r2SCAN run on SnHfO3 (R3m), -3% biaxial strain in the (0001) plane finished: lowest ω_opt(Γ) (< 0 if imaginary) = 140.6 1/cm, one-third of the trace of the high-frequency dielectric tensor = 5.250, polarization-averaged long-wavelength refractive index = 2.291, double refraction (ne − no) = -0.067
PET-OMAD-S (machine-learned potential) run on WVNbTi (#216), under biaxial strain of +0.75% in the (001) plane finished: average volume per atom = 16 Å³ per atom
PBEsol run on ScK₃Cl₆ (#148), under uniaxial strain of +2.4% in the [0001] direction finished: lowest ω_opt(Γ) (< 0 if imaginary) = 55.91 1/cm
PBEsol run on CaRb₂Cl₂I₂ (#139), biaxially strained by +2% in the (001) plane, cell otherwise fixed finished: static dielectric constant ε0 = 10